Calculated properties

[DFT (PBE)] orthorhombic KNaTe(001) in Pnma, 4.7 Å thick: average nearest-neighbor distance ⟨dNN⟩ = 3.141 Å, film thickness (nucleus to nucleus) = 3.371 Å, smallest interatomic separation = 3.026 Å